First-principles data

HSE06 hybrid DFT run on C on Si's site with added F near the interface of nitrided SiO2 on the polar faces of 4H-SiC, 3.2 Å into the 4H-SiC from interface 1, the Si face, (0001), of 4H-SiC against nitrided SiO2 (remark: one site in one model; not checked against measurements) finished: ΔEb (positive if bound) with respect to F_i 7.3 Å deep in the 4H-SiC, EF at midgap(4H-SiC) = 1.97 eV, energy gained by moving F from an interstitial site 7.3 Å into 4H-SiC to the bound site, EF at the conduction-band edge of 4H-SiC = 0.68 eV